First-principles data

DFT-r2SCAN gives Na2KCsSeTe (P4mm) a C44 of 7.06 GPa, a Voigt-Reuss-Hill Poisson ratio ν_VRH of 0.286, a vL (polycrystal) of 2.991 km/s, a polycrystalline transverse sound velocity of 1.636 km/s and a Debye temperature ΘD from the average sound velocity of 166.5 K.

DFT-r2SCAN predicts that MnVCo4Sn6 (Immm) has a volume of 18 Å³/atom.

HISS gives stannite-type copper cobalt tin selenide a calculated largest energy gap near the Fermi level of 1.660 eV, a calculated highest occupied to lowest unoccupied eigenvalue gap of 1.660 eV and a maximum local spin moment of 2.643 μ_B.

r2SCAN+rVV10 predicts that 2H-WTe2 (P63/mmc) has an incompressibility of 40 GPa.

MACE-MPA-0 (machine-learned potential) gives the (11-20) Zn2BeMgTe4 surface (P3m1) (6.4 Å slab) a specific surface energy of 0.2 J m-2.

DFT-r2SCAN predicts that a silicon-for-tin substitution (site 3 of 3) in Sn3Ge13 (Cm) (site fraction 1/6) has a unit-cell parameter a of 14.21 Å, a lattice parameter b of 8.243 Å, a unit-cell edge length c of 7.114 Å, a mean distance between the dopant and its 4 nearest neighbours of 2.441 Å and a lattice volume change on a per-atom basis of -1.941 %.

DFT-PBEsol gives a rhodium-for-titanium substitution (site 1 of 2) in gamma-trititanium pentoxide (site fraction 1/12) an energy of substitution of 5.1 eV.

HSE12s predicts that a (110)-cut slab of BiTaTi2 (around 12 angstroms thick, outermost bismuth swapped out for antimony) has a density of states within about 0.2 eV of the Fermi energy of 0.584 states/eV per atom.